DFT results

When the aqueous equilibrium [Hf(OH)6]²⁻ + C6H8O7 ⇌ [Hf(C6H5O7)(OH)3]²⁻ + 3 H2O (ligand, in any protonation state: citrate) is calculated with r2SCAN-D4/SMD//B3LYP-D4 with 12 explicit outer waters (remark: not checked against measurements, and ωB97M-V/SMD's mean absolute error on binding constants is 1.8 log units; a structure keeps a stray imaginary mode), the decimal logarithm of the equilibrium constant K at 25 °C is 18.0.
When O vacancy in amorphous In–Ga–Zn–O with a cation ratio In:Ga:Zn of 1:3:2 (simulation cell of 168 atoms, sample ID 8) is calculated with DD-PBE0 + transition-state theory with r2SCAN prefactors (remark: a learned potential made the glass; not checked against measurements), the log₁₀ Dq (cm² s⁻¹), q = +2, at 100 °C is -22.5, the log₁₀ Dq (cm² s⁻¹), q = +2, at 200 °C is -17.9, the log₁₀ Dq (cm² s⁻¹), q = +2, at 300 °C is -14.9 and the log₁₀ Dq (cm² s⁻¹), q = +2, at 400 °C is -12.9.
We ran ωB97M(2)//PBE0-D3(BJ) on the gas-phase reaction Ta(NtBu)(NMe2)3 + H2O → Ta(NtBu)(NMe2)2(OH) + HNMe2 (remark: not checked against measurements; the reactants first form a complex; the barrier from the reactants' complex may be much higher) and found that its single-step enthalpy barrier at 298 K from separated reactants is -10.1 kJ/mol.
We ran rev-vdW-DF2 on atomic Rh adsorbed on Rh(211) and found that its net atoms-in-molecules (AIM) charge of the adsorbate is -0.01 e, its work-function difference between the surface with and without the adsorbate, one adsorbate per 1.07 nm² is -0.10 eV and its highest-frequency harmonic mode of the adsorbate is 176 1/cm.
We ran r2SCAN with semicore states on an In atom (bonded to 5 O at 2.06 to 2.47 Å) in In2O3 (amorphous) (quenched structure 3, no defects) (remark: such values missed their lab check, which had only other elements; a learned potential made the glass; the sign means little, as η is near 1) and found that its indium-115 quadrupolar coupling C_Q is -252 MHz.
We ran r2SCAN on r2SCAN+rVV10 geometries on a C atom (bonded to 3 H and C; C-C 1.52 Å; one of 2 alike) of gaseous 1,3-diisopropyltriazene (Htriaz) (isolated-molecule calculation) and found that its Bader charge on C in the ground state is -0.01 e and its Bader charge of C with the core hole (hole charge included) is -1.10 e.
When the reaction CH3CHCH2* → CH2CHCH2* + H* on Ir(111) is calculated with rev-vdW-DF2 (remark: not checked against measurements), the surface reaction energy ΔE, each adsorbate in its own cell is -0.37 eV.
When the gas-phase dissociative electron attachment e⁻ + SeMeBr → SeBr⁻ + CH3 is calculated with ωB97M-V//ωB97X-D3(BJ) (remark: not checked against measurements), the thermodynamic threshold energy at 0 K is 0.13 eV.
When the reaction MoO2(acac)2 → MoO2(acac)* + acac* (MoO2(acac)2 = bis(acetylacetonato)dioxomolybdenum) on amorphous WO3 surface bearing 4.1 OH groups per square nanometer, a model of the native oxide on W metal (in-plane cell area 1.46 nm²) is calculated with rev-vdW-DF2//r2SCAN+rVV10 (remark: not checked against measurements; one patch of a glass that a learned potential made), the ΔE, separated reactants → adsorbed products is -1.73 eV.
When a Ga atom (bonded to 4 O at 1.80 to 2.00 Å) in amorphous In-Ga-Zn oxide (In:Ga:Zn = 1:4:1) (defect-free, quenched sample 2) is calculated with r2SCAN (remark: such values missed their lab check; a learned potential made the glass; the sign means little, as η is near 1), the ⁷¹Ga C_Q is -25.4 MHz and the electric-field-gradient (EFG) asymmetry η is 0.93.
We ran ωB97M-V//ωB97X-D3(BJ) on the gas-phase dissociation CBr3⁺ → CBr2⁺ + Br (remark: not checked against measurements) and found that its ΔE_diss(0 K) is 3.26 eV.
We ran r2SCAN on an O atom (bonded to 2 In and 1 Zn; 3.02 Å from the defect) at an O vacancy holding one H (charge -1; as H on metal; the missing O was bonded to 1 In, 1 Ga and 2 Zn; nearest metals Ga at 1.9 Å, Zn at 2.0 Å, In at 2.2 Å, Zn at 2.7 Å and Ga at 3.5 Å) in a-InGaZnO4 (low density, 5.53 g/cc) (remark: not checked against measurements; a learned potential made the glass; it may ionize in a larger cell; metals trap two of the electrons, and in HSE06 such forms are almost never as stable as charge +1; without the cell's charged background, about 0.2 eV higher per unit of positive charge; with the core hole its sign may differ) and found that its ΔEB(O 1s, initial state) with respect to the pristine-film O average is -0.17 eV and its defect-induced initial-state shift in the O 1s binding energy of the same atom is -0.25 eV.
We ran DD-PBE0 on interstitial fluorine in amorphous gallium zinc oxide (Ga:Zn = 5:1) (site occupied as fluoride at defect charge -1, Ga cations 1.95, 2.08 and 2.28 Å from F, electron chemical potential at the CBM, ½F2 reference state) (remark: a learned potential made the glass; not checked against measurements; one site in one model) and found that its formation energy in charge state -1 is -4.21 eV.
When the band of the symmetric B-H stretch of BH2 bonded to two Si (one mode per cell) at the reacting site after the step B2H6(g) → BH3* + BH3(g) (at the two atoms of one dimer (bare Si and bare Si)) on otherwise H-terminated Si(001)-2×1 (2.4 nm² per periodic cell) is calculated with PBEsol (remark: the product may have lower forms), the average interatomic distance in the bonds that stretch is 1.210 Å.
We ran r2SCAN on r2SCAN+rVV10 geometries on a C atom (in C5H2F5O2; bonded to 2 F and C) of reacted hexafluoroacetylacetone (enol) (split into C5H2F5O2 (on Ti) and F (on Ti)) on pristine TiN(100) (surface coverage 0.86 nm⁻²) (remark: other products may be lower) and found that its Bader charge on C in the ground state is 1.05 e, its Bader charge of C with the core hole (hole charge included) is 0.21 e and its Bader electrons gained by the adsorbate upon core-hole creation (overestimates the charge transfer) is 0.80.
When gaseous tBuOH (name: tert-butanol) is calculated with ωB97X-D3(BJ), the zero-point vibrational energy (ZPVE) is 3.712 eV.